Simulation summary

Crystal & Symmetry & Case & Method & Remark & Result \\
\hline
monoclinic Pt3Fe8Mn & P2/m & - & DFT (PBEsol) & not the ground state & elastic-constant Debye temperature T_D 293.5 K \\
hexagonal SnMn2 & P-62m & - & MACE-MPA-0 (machine-learned potential) & - & lowest optical phonon frequency at Γ (imaginary shown as negative) 48.73 cm⁻¹ \\
monoclinic Cu4AgRh3 & Cm & - & hybrid DFT (HSE06) & - & calculated bandgap energy 0.0 eV \\
orthorhombic Zn3SSeTe & Imm2 & uniaxial strain ∥ [010]: +1.5% & DFT (r2SCAN) & - & maximum distance from Se to its first-shell neighbors 2.473 angstrom; average strain perpendicular to the loading direction -0.435 % \\
rhombohedral Al2Ga5As3Sb4 & R3m & - & SevenNet-0 (machine-learned potential) & - & ΔH_f -0.2 eV/atom \\
Cd5Zn2Se2Te5 & R3m & - & SevenNet-0 (machine-learned potential) & - & ΔH_f -0.5 eV/atom \\
trigonal Ge3Si2C & P3m1 & strained +4.5% in shear between [11-20] and [0001] & DFT (r2SCAN) & - & DOS within ~0.2 eV of E_F 0.093 states/eV per atom; strain energy per atom 6.987 meV/atom; shear component of the stress tensor 2.762 GPa \\
K4NiPdS4 & C2/m & - & DFT (r2SCAN) & - & V/N 23 Å³/atom \\